Simulation summary

* gas-phase dissociation HfCl(OEt) → HfCl + OEt: r2SCAN-D4//ωB97X-D3(BJ) (remark: not checked against measurements; the spin-orbit correction may lower a closed shell slightly too much; a structure keeps a stray imaginary mode) bond dissociation energy at 0 K 5.27 eV
* the gas-phase dissociation ZrI2 → ZrI + I: ωB97M-V//ωB97X-D3(BJ) (remark: not checked against measurements; a ground state's spin is unsure) bond dissociation energy at 0 K 3.80 eV
* gas-phase dissociation MgEtCl → MgEt + Cl: CCSD(T)//ωB97X-D3(BJ) (remark: not checked against measurements) bond dissociation energy at 0 K 4.89 eV
* gas-phase dissociation AlCpMe2 → AlCpMe + CH3: ωB97M-V//ωB97X-D3(BJ) (remark: not checked against measurements) bond dissociation energy at 0 K 3.39 eV
* gas-phase MoCl(CO) fragmentation yielding MoCl and CO: ωB97M-V//ωB97X-D3(BJ) (remark: not checked against measurements) bond dissociation energy at 0 K 1.33 eV
* the gas-phase dissociation GeH2(iPr) → GeH2 + iPr: B2GP-PLYP-D3(BJ)//ωB97X-D3(BJ) (remark: not checked against measurements) bond dissociation energy at 0 K 1.91 eV
* gas-phase dissociation GeMe2(vinyl) → GeMe(vinyl) + CH3: r2SCAN-D4//ωB97X-D3(BJ) (remark: not checked against measurements) bond dissociation energy at 0 K 2.01 eV
* gas-phase dissociation GeCl2(OMe) → GeCl(OMe) + Cl: ωB97M-V//ωB97X-D3(BJ) (remark: not checked against measurements) bond dissociation energy at 0 K 1.78 eV
* the gas-phase dissociation SiCl3(NEtMe) → SiCl3 + NEtMe: B2GP-PLYP-D3(BJ)//ωB97X-D3(BJ) (remark: not checked against measurements) bond dissociation energy at 0 K 4.15 eV
* gas-phase dissociation Ge(hmds) → Ge + hmds, hmds: bis(trimethylsilyl)amido: r2SCAN-D4//ωB97X-D3(BJ) (remark: not checked against measurements; an atom's spin-orbit lowering may be too small) bond dissociation energy at 0 K 3.67 eV
* gas-phase Fe(CO)4(NH3) fragmentation yielding Fe(CO)3(NH3) and CO: B2GP-PLYP-D3(BJ)//ωB97X-D3(BJ) (remark: not checked against measurements; the double hybrid and the other functionals disagree; spin-contaminated) bond dissociation energy at 0 K 3.09 eV
* gas-phase PtH2 fragmenting into PtH and atomic hydrogen: B2GP-PLYP-D3(BJ)//ωB97X-D3(BJ) (remark: not checked against measurements; includes a large, rough spin-orbit shift) bond dissociation energy at 0 K 2.99 eV
* gas-phase InFI2 fragmenting into InI2 and atomic fluorine: r2SCAN-D4//ωB97X-D3(BJ) (remark: not checked against measurements) bond dissociation energy at 0 K 4.39 eV
* the gas-phase dissociation H2 → H + H, parent molecule: hydrogen: CCSD(T)//ωB97X-D3(BJ) (remark: not checked against measurements) bond dissociation energy at 0 K 4.43 eV
* the gas-phase dissociation CrCl2 → CrCl + Cl: CCSD(T)//ωB97X-D3(BJ) (remark: not checked against measurements) bond dissociation energy at 0 K 3.93 eV
* gas-phase dissociation WF5(NEt2) → WF5 + NEt2: r2SCAN-D4//ωB97X-D3(BJ) (remark: not checked against measurements) bond dissociation energy at 0 K 3.27 eV
* gas-phase dissociation Ti(allyl)Cl3 → Ti(allyl)Cl2 + Cl: ωB97M-V//ωB97X-D3(BJ) (remark: not checked against measurements) bond dissociation energy at 0 K 3.34 eV
* gas-phase SeBr2 fragmenting into SeBr and atomic bromine: CCSD(T)//ωB97X-D3(BJ) (remark: not checked against measurements) bond dissociation energy at 0 K 1.94 eV
* gas-phase dissociation Ta(SiMe3)F4 → Ta(SiMe3)F3 + F: PBE0-D3(BJ)//ωB97X-D3(BJ) (remark: not checked against measurements) bond dissociation energy at 0 K 5.97 eV
* the gas-phase dissociation Ir(EtCp) → Ir + EtCp: PBE0-D3(BJ)//ωB97X-D3(BJ) (remark: not checked against measurements; includes a large, rough spin-orbit shift) bond dissociation energy at 0 K 2.92 eV
* gas-phase dissociation GeMe3(OH) → GeMe2(OH) + CH3: CCSD(T)//ωB97X-D3(BJ) (remark: not checked against measurements) bond dissociation energy at 0 K 3.46 eV
* gas-phase dissociation MoCl2(OMe) → MoCl2 + OCH3: r2SCAN-D4//ωB97X-D3(BJ) (remark: not checked against measurements) bond dissociation energy at 0 K 3.78 eV
* gas-phase TiCl4 fragmenting into TiCl3 and atomic chlorine: PBE0-D3(BJ)//ωB97X-D3(BJ) (remark: not checked against measurements) bond dissociation energy at 0 K 3.79 eV
* gas-phase SiF2I fragmenting into SiFI and atomic fluorine: PBE0-D3(BJ)//ωB97X-D3(BJ) (remark: not checked against measurements) bond dissociation energy at 0 K 4.66 eV
* gas-phase dissociation Ta(iPr)Cl4 → TaCl4 + iPr: r2SCAN-D4//ωB97X-D3(BJ) (remark: not checked against measurements) bond dissociation energy at 0 K 1.96 eV
* gas-phase dissociation SH(OiPr) → S(OiPr) + H: r2SCAN-D4//ωB97X-D3(BJ) (remark: not checked against measurements) bond dissociation energy at 0 K 3.10 eV
* gas-phase dissociation GeMe2Br → GeMe2 + Br: PBE0-D3(BJ)//ωB97X-D3(BJ) (remark: not checked against measurements; a structure keeps a stray imaginary mode) bond dissociation energy at 0 K 2.71 eV
* reaction VH(g) → V(g) + H(g): B2GP-PLYP-D3(BJ)//ωB97X-D3(BJ) (remark: not checked against measurements; a ground state's spin is unsure) bond dissociation energy at 0 K 2.28 eV
* gas-phase dissociation Se(NMe2)(OH) → Se(NMe2) + OH: r2SCAN-D4//ωB97X-D3(BJ) (remark: not checked against measurements) bond dissociation energy at 0 K 2.46 eV
* the gas-phase dissociation MoCpH → MoH + Cp: PBE0-D3(BJ)//ωB97X-D3(BJ) (remark: not checked against measurements; a ground state's spin is unsure) bond dissociation energy at 0 K 2.94 eV
* gas-phase dissociation AlMe(OMe) → AlMe + OCH3: B2GP-PLYP-D3(BJ)//ωB97X-D3(BJ) (remark: not checked against measurements) bond dissociation energy at 0 K 3.43 eV
* the gas-phase dissociation AlH2(OEt) → AlH(OEt) + H: PBE0-D3(BJ)//ωB97X-D3(BJ) (remark: not checked against measurements) bond dissociation energy at 0 K 3.37 eV